Simulation summary

Calculations on an O atom (of a hydroxyl; neighbours Ga at 1.81 Å (which has 4 O), Zn at 1.98 Å (4 O); H at 0.966 Å; 0.97 Å from the defect) at interstitial H (charge +1; as a hydroxyl; nearest metals Ga at 2.4 Å, Zn at 2.6 Å, Ga at 3.2 Å, In at 3.2 Å and Ga at 3.4 Å) in low-density amorphous structure of InGaZnO₄ at 4.75 grams per cubic centimetre with HSE06 ΔSCF on r2SCAN geometries (remark: a learned potential made the glass; includes a lasting rearrangement of the glass; without the cell's charged background, about 0.2 eV higher per unit of positive charge) yield an O 1s core-level shift (CLS) from the mean O binding energy in the pristine film of 1.67 eV.